Calculated properties

a-SiO2 surface at a coverage of 4.1 F nm⁻², etch step (*O)SiF3 + HF(g) + NH3(g) → *OH + NH3(g) + SiF4(g) (HF breaking the last Si-O back bond, with NH3 as the proton's relay; once the site has reacted with 2 HF), Si site, reactant r(Si-F) = 1.56, 1.57, 1.57 Å and r(Si-O) = 1.60 Å, rupture of the 1.60 Å bond, A_cell = 1.45 nm² by r2SCAN+rVV10 (remark: one patch of a glass that a learned potential made; one site of one small amorphous model; the saddle covers only a later part of the step; the surface is metastable, as it has a lower form) → Si-F distance at the transition state (a bond that the reaction forms) 1.58 Å, N-H distance at the transition state (a bond that the reaction forms) 1.01 Å, O-H distance at the transition state (a bond that the reaction forms) 1.12 Å, fluorine–hydrogen separation in the transition state for the bond that breaks 2.46 Å, nitrogen–hydrogen separation in the transition state for the bond that breaks 1.43 Å, silicon–oxygen separation in the transition state for the bond that breaks 2.34 Å